Computed values

| compound | space group | system | functional | remark | result |
|---|---|---|---|---|---|
| TaSi2 (tantalum disilicide) | P6222, hexagonal | chromium diffusion by exchange with a vacancy, substitutional on the Ta site, paired with V_Ta | RPBE on r2SCAN geometries | the same calculation in r2SCAN missed its lab check; an upper bound; a lower path may be missing | activation energy for diffusion with a frozen-in vacancy concentration 5.22 eV |
| oxygen at the coincidence-lattice interface between the (111) face of Cu and the (110) face of W | - | 1 solute per 1.11 nm², 10:8 surface unit cell match, twist angle 5.3°, W strain -0.3% and -2.3% | PBEsol | not checked against measurements; an idealized interface, with no sites tried inside the W | segregation energy at the most stable site, relative to an interstitial site in bulk Cu (negative = favorable segregation) -1.56 eV |